Computed values

A (100) slab of Sn8P7S (space group Fm-3m, No. 225) was studied in r2SCAN meta-GGA, where its surface energy equals 0.44 J/m².

Within r2SCAN meta-GGA, PaGeAs (space group P4/nmm, No. 129) is found to have a resistivity at 300 K of a square wire 8 nm wide in r2SCAN of 59.8 μΩ cm.

LiRuGa2 (space group P4/mmm, No. 123) was studied in DFT (PBEsol), where its formation energy equals -0.38 eV per atom.

Within HSE06 with spin-orbit coupling, thallium(I) phosphate (space group P6_3, No. 173) is found to have a spin splitting at the conduction edge in HSE06 of 30 meV, a band gap with spin-orbit coupling in HSE06 of 3.07 eV, a spin splitting at the valence edge in HSE06 of 11 meV, an excess of the least direct gap over the band gap with spin-orbit coupling in HSE06 of 0.41 eV and a valley splitting of the valence edge in HSE06 of 0.000 meV.

Within r2SCAN+rVV10, RbKSe (space group P-62m, No. 189) is found to have a density of 3.12 g/cm³, an energy above competing phases of 68 meV/atom and a cohesive energy of 2.72 eV/atom.

Within r2SCAN+rVV10, averaged at 300 K, perovskite ThTaN3 is found to have a mean hole mass of 0.30 mₑ.

Within r2SCAN meta-GGA, irarsite (IrAsS) (space group P2_13, No. 198) is found to have an electronic permittivity of 13.88, a lowest optical vibration at Γ of 130 cm⁻¹, a highest vibration at Γ, with the longitudinal shift of 393 cm⁻¹ and a polar coupling factor 1/ε∞ − 1/ε0 of 0.0129.

Within DFT (PBE), BSeF (space group Amm2, No. 38) (gap: HSE06, wavelength: 589, thickness: 500) is found to have a theoretical Kane energy of the transition across the least direct gap of 2.68 eV.

Within r2SCAN meta-GGA, LaPd2In (space group P6_3/mmc, No. 194) is found to have a plasma energy in r2SCAN of 4.76 eV, a resistivity at 300 K of a square wire 8 nm wide in r2SCAN of 27.8 μΩ cm, a phonon-limited resistivity at 77 K by Ziman's formula in r2SCAN of 4.25 μΩ cm, a rise of the phonon-limited resistivity with temperature at 300 K in r2SCAN of 0.34 % per K, a Drude lifetime of the electrons at 300 K in r2SCAN of 10.8 fs and a ratio of the highest to the lowest resistivity by direction of 2.57.

Within perturbation theory (r2SCAN), CsCuO2 (space group Cmcm, No. 63) is found to have an electronic permittivity, as AMSET was given it of 3.6.

Within r2SCAN meta-GGA, CoRh2IrS6 (space group R-3) is found to have a formation energy of -0.50 eV per atom.

LuInF6 (space group Fm-3m, No. 225) (gap: HSE06, wavelength: 300, thickness: 500) was studied in r2SCAN with independent particles and HSE06's gap, where its spread of the onset of absorption between polarisations equals 0.00 eV, its absorption coefficient at 300 nm equals 0.00 per μm, its electronic permittivity by independent particles equals 1.90 and its Abbe number equals 99.8.

Within r2SCAN+U, CdMn2O3 (space group Imm2, No. 44) is found to have a net magnetic moment of 0.00 μB per atom.

RbBiTi2O6 (space group R3m, No. 160) was studied in r2SCAN meta-GGA, where its volume equals 12.9 Å³ per atom.

HfTiSi (space group P4/nmm, No. 129) was studied in r2SCAN meta-GGA, where its formation energy equals -0.78 eV per atom.

Pb2TiSnO6 (space group I4mm, No. 107) was studied in r2SCAN meta-GGA, where its net magnetic moment equals 0.00 μB per atom.

CsAgF6 (space group R-3) was studied in r2SCAN meta-GGA, where its electronic permittivity by r2SCAN equals 2.69.

Within HSE06 with spin-orbit coupling, PbPo (space group Fm-3m) is found to have a band gap by HSE06 with spin-orbit coupling of 0.00 eV, an inversion energy by HSE06 (negative if inverted) of -0.51 eV and a topological band gap by HSE06 of 0.00 eV.

BaGa4O7 (space group C2/c) was studied in HSE06 hybrid DFT, where its theoretical band gap equals 4.28 eV.

Li4MgInSn4 (space group P4/mmm, No. 123) was studied in r2SCAN meta-GGA, where its density equals 5.03 g/cm³, its energy above competing phases equals 51 meV/atom, its cohesive energy equals 2.62 eV/atom and its states at Fermi level equals 0.33 per eV per atom.

Within r2SCAN+rVV10, Li3LaAs2 (space group P-3m1, No. 164) is found to have a formation energy of -1.18 eV per atom.

Tl2HgSnSe4 (space group I-42m) was studied in HSE06 with spin-orbit coupling, where its valley splitting of the valence edge in HSE06 equals 0.000 meV.

Na4C2N4H2(CN2) (space group C2, No. 5) was studied in r2SCAN, of the electrons alone, at long wavelengths, where its refractive index equals 1.614 and its birefringence equals 0.066.

TaRuSb (space group F-43m) was studied in PET-OMAD, quasi-harmonic to first order (on a structure that the potential relaxed and DFT didn't), where its mean linear thermal expansion at 300 K by a learned potential equals 7.5 10⁻⁶/K, its mean linear thermal expansion from 300 to 1000 K by a learned potential equals 7.8 10⁻⁶/K, its mean Grüneisen parameter at 300 K by a learned potential equals 1.93, its thermal expansion along a at 300 K by a learned potential equals 7.5 10⁻⁶/K, its thermal expansion along b at 300 K by a learned potential equals 7.5 10⁻⁶/K and its thermal expansion along c at 300 K by a learned potential equals 7.5 10⁻⁶/K.

Li3Sb(BO3)2 (space group P21/c) was studied in r2SCAN meta-GGA, where its volume equals 10.4 Å³ per atom.

Within anisotropic Eliashberg theory in PBEsol, CaNbO3 (space group Pnma, No. 62) is found to have a superconducting temperature by anisotropic Eliashberg theory of 0.1 K.

Within PBEsol, quasi-harmonic to first order, Pd3Pb2S2 (space group I2_13, No. 199) is found to have a mean linear thermal expansion from 300 to 1000 K by PBEsol of 15.6 10⁻⁶/K, a mean linear thermal expansion at 300 K by PBEsol of 15.3 10⁻⁶/K, a mean Grüneisen parameter at 300 K by PBEsol of 1.55 and a thermal pressure coefficient at 300 K by PBEsol of 3.01 MPa/K.

Within HSE06 hybrid DFT, K2Sn2BiAs (space group Pmn2_1, No. 31) is found to have a net magnetic moment of 0.00 μB per atom.

Within a switching path (energies and Berry phases in r2SCAN+rVV10), Na2LiAgTe2 (space group Pmc2_1, No. 26) is found to have an ideal switching field of 6.9 MV/cm.

In the lab, V3Sn (cubic, Pm-3n) shows a formation enthalpy of -66.9 kJ/mol, or -0.173 eV/atom (298 K). Within r2SCAN meta-GGA, V3Sn (space group Cmcm) (no spin) is found to have a formation energy of -0.11 eV per atom.

neodymium dititanate (space group P2_1, No. 4) was studied in r2SCAN, of the electrons alone, at long wavelengths, where its refractive index equals 2.253 and its birefringence equals 0.103.

Within HSE06 hybrid DFT, Cs2GaF5 (space group P4/mmm) is found to have a theoretical least direct gap of 7.86 eV.